Simulation summary

## Mg2SeTe in P4/mmm
LDA results
frequency of the lowest Γ-point optical mode (negative values denote imaginary frequencies): 44.14 cm⁻¹